ScInSb6Se8Te4, sheet
functional: revTPSS
theoretical band gap: 0.55 eV

CaAg2SiS4 (I222, orthorhombic)
functional: mBJ
mean electron effective mass: 0.38 m_e